Calculated properties

Sr3SSe2 in P-3m1, at 1 GPa by PBEsol -> calculated electronic band gap 2.01 eV